Compound; Space group; Functional; Magnetic moment per atom [μ_B/atom]
Hf1 Mn1 Zn1; I4mm; DFT (LDA); 0.0